bixbyite Y2O3 exposing an adsorbate-free (111) plane, S atom (in C2H5S; bonded to C, and to 3 Y of the surface) of reacted EtSH (split into C2H5S (on Y) and H (on O)), adsorption density 0.52 nm⁻² by r2SCAN on r2SCAN+rVV10 geometries (remark: other products may be lower) → ground-state partial charge on S from Bader analysis -0.80 e, atoms-in-molecules (AIM) charge on S with the core vacancy present and its charge counted -0.42 e, ΔN_Bader of the adsorbate (core-hole state minus ground state, overestimates charge transfer) 0.23
wurtzite GaN (P63mc, no. 186), Ca–Cd complex (CaGa–CdGa), net magnetization 1 μB (q = -1), 0 μB (q = -2), metastable geometry for q = -2 by r2SCAN meta-GGA (remark: the pair isn't bound at some charges; from an extrapolated curve; such barriers missed their lab check, and real ones can be far lower) → classical thermal barrier for hole capture from the 1D configuration-coordinate model, starting charge state -2 0.33 eV